First-principles data

HSE run on O-site C with added H close to the a-Al₂O₃/a-InGaZnO₄ interface, 6.3 Å from interface 2 on the amorphous InGaZnO₄ side (remark: one site in one model; the defect moves or rebonds away from this site; an unsure charge correction; its depth differs with its charge; the passivant doesn't stay bonded at the defect; includes a wider rearrangement of the stack; not checked against measurements) finished: binding energy (positive if bound) relative to interstitial H 4.7 Å into the amorphous InGaZnO4 (Fermi level at the VBM of amorphous InGaZnO4) = -0.94 eV, binding energy (positive if bound) relative to interstitial H 4.7 Å into the amorphous InGaZnO4 (Fermi level at mid-gap of amorphous InGaZnO4) = -0.94 eV, binding energy (positive if bound) relative to interstitial H 4.7 Å into the amorphous InGaZnO4 (Fermi level at the CBM of amorphous InGaZnO4) = -0.94 eV